Simulation summary

r2SCAN gives H at the Σ5 (310)[001] symmetric tilt grain boundary in fcc Ir (one solute atom per 0.94 nm²) (remark: this method missed its lab check) an impurity segregation energy at the preferred site with respect to an interstitial position in bulk Ir (negative = exothermic) of -0.82 eV.